DFT results

Task: estimate the DFT-HSE06 result for chromium on the silicon site in Si<sub>2</sub>N<sub>2</sub>O (space group Cmc2<sub>1</sub>) (charge -2, spin 2, about C1 symmetry, nucleus: Cr with 1 O at 1.90 Å and 3 N at 1.97 to 2.10 Å, part of the defect and with the most spin) (remark: transition-metal guests' couplings missed their lab check; the orbital term is left out, and may be large).
Answer: smallest-magnitude principal value of the ⁵³Cr hyperfine tensor 14.6 MHz, ⁵³Cr A-tensor principal component of second-largest magnitude 24.7 MHz, strongest principal component of the chromium-53 hyperfine interaction 34.1 MHz and core-polarisation term in a<sub>iso</sub>(⁵³Cr) 49.5 MHz

Task: estimate the DFT-r2SCAN result for the (111) surface of RuTi (space group Pm-3m) (15.9 Å slab, relaxed in the 1×1 cell, cut between atomic planes 0.89 Å apart, with Ti outermost on one side and Ru on the other, on the side cut with Ru outermost, for the Ru atom 1.56 Å below the outermost atom) (remark: r2SCAN probably overstates the clean faces' magnetism).
Answer: z − z<sub>bulk</sub> (z along the outward surface normal) -0.03 Å, magnitude of the lateral shift from the unrelaxed bulk position 0.00 Å, Bader effective charge Q -1.08 e, shortest ruthenium-titanium distance 2.608 Å and local magnetic moment 0.10 μB